DFT results

compound	system	theory	remark	result
amorphous phase of HfSiO$_{4}$	reaction Si-O + HCl → Si-Cl + H-O of one molecule with one Si-O bond, one 1.57 Å Si–O bond chosen for a low transition state, attacked Si bonded to 4 O, leaving O bonded to 1 Si and 1 Hf at 163° to the bond, in the product	r2SCAN+rVV10	a learned potential made the glass; other bonds change too; the molecule splits at another bond first; the attacked bond doesn't fully break	distance from the attacked Si to the leaving O 1.72 Å; distance from the attacked Si to the molecule's Cl 2.15 Å; distance from the molecule's Cl to the transferred H 3.65 Å; distance from the leaving O to the transferred H 0.99 Å
amorphous Si$_{28}$B$_{6}$P$_{4}$O$_{75}$ (BPSG, 3 B : 2 P : 14 Si)	reaction Si-O + HCl → Si-Cl + H-O of one molecule with one Si-O bond, at one 1.6 Å bond picked for a low product, with the attacked Si bonded to 4 O, and the leaving O to 1 B and 1 Si at an angle of 140° to the bond, with the molecule beside it, before it reacts	r2SCAN+rVV10	the glass is a bond-switching model	distance from the attacked Si to the leaving O 1.60 Å; distance from the attacked Si to the molecule's Cl 4.11 Å; distance from the molecule's Cl to the transferred H 1.31 Å; distance from the leaving O to the transferred H 3.38 Å
SiO$_{2}$ (amorphous, Si:OH = 6:1, model formula Si$_{36}$O$_{75}$H$_{6}$)	reaction Si-O + H2S → Si-SH + H-O of one molecule with one Si-O bond, activated complex for one scissile bond (1.61 Å, chosen for a low TS), attacked Si center bound to 4 O, leaving-group O to 2 Si at 140° to the scissile bond	r2SCAN+rVV10	the glass is a bond-switching model; the highest of 2 saddles	distance from the attacked Si to the leaving O 2.21 Å; distance from the attacked Si to the molecule's S 2.21 Å; distance from the molecule's S to the transferred H 2.35 Å; distance from the leaving O to the transferred H 0.98 Å
F-doped silicon oxide (SiOF) with 7 at.% F (amorphous Si$_{36}$F$_{8}$O$_{68}$ model)	reaction Si-O + HBr → Si-Br + H-O of one molecule with one Si-O bond, in the reactant complex for cleavage of one typical Si–O bond (length 1.62 Å, Si–O–Si angle 142°, Si center bound to 4 O, departing O to 2 Si)	r2SCAN+rVV10	the glass is a bond-switching model	distance from the attacked Si to the leaving O 1.62 Å; distance from the attacked Si to the molecule's Br 5.51 Å; distance from the molecule's Br to the transferred H 1.43 Å; distance from the leaving O to the transferred H 6.36 Å